Computed values

At the HSE06 level, orthorhombic Y₄CuS₃ (yttrium copper sulfide) (Cmmm, No. 65) shows a calculated band gap of 0.00 eV.